r²SCAN+rVV10//rev-vdW-DF2 predicts that the reaction Al(N(CH3)2)3* + Ti(N(CH3)2)2Cl2* → Al(N(CH3)2)3Cl* + Ti(N(CH3)2)2Cl* on Al-terminated γ-TiAl(110) (remark: this method puts whole depositions too far uphill; the slab's lower magnetic state isn't used) has a surface reaction energy ΔE, each adsorbate in its own cell of 0.14 eV.
rev-vdW-DF2//r²SCAN+rVV10 gives the reaction Ru(C6H6)(chd·H)* + H2 → RuH(C6H6)(chd·H)* + H* (with that H on an atom that held the fragment) on methylated amorphous SiO2 (a model of SiOCH), with 2.8 Si-CH3 and 1.4 OH per nm², carrying the product of O-H* + Ru(C6H6)(chd) → O-Ru(C6H6)(chd·H)* (slab cell with a surface area of 1.45 nm²) (remark: not checked against measurements; a lower path may exist; one patch of a glass that a learned potential made; the slab may have a lower form) an activation energy from the adsorbed state of 1.26 eV and an E_TS − E(separated reactants) of 1.18 eV.